| Formula | Symmetry | Functional | Electron effective mass for density of states calculations [m_0] | N_c at 300 K [cm⁻³] | Energy difference from the first conduction band to the next with the same spin [eV] | Hole mass [m_0] | DOS effective mass m*_DOS (holes) [m_0] | Effective density of states at the valence band edge at 300 K [cm⁻³] |
|---|---|---|---|---|---|---|---|---|
| Rb2TeF7 | C2/c | r²SCAN | 12 | 1e+21 | 4.24 | 14 | 17 | 1.8e+21 |